{"formula": "in-plane N_S + V_S pair in a suspended 2H-MoS2 monolayer", "xc": "HSE06", "remark": "such sites, shapes and spins missed their lab check", "minimum N–Mo distance for defect charge +1 [Å]": 1.94, "Bader partial charge on the N atom, cell charge +1 [e]": -1.13, "net spin polarization N_↑ − N_↓ in the 0 charge state [μB]": 1, "minimum N–Mo distance for defect charge 0 [Å]": 1.93, "Bader partial charge on the N atom, cell charge 0 [e]": -1.14, "net spin polarization N_↑ − N_↓ in the -1 charge state [μB]": 0.0}
{"formula": "2H-MoSe2", "case": "N_{Se}", "xc": "HSE06", "dNN(N–Mo) at q = -1 [Å]": 1.99, "magnitude of the N displacement from its lattice site for defect charge -1 [Å]": 0.68}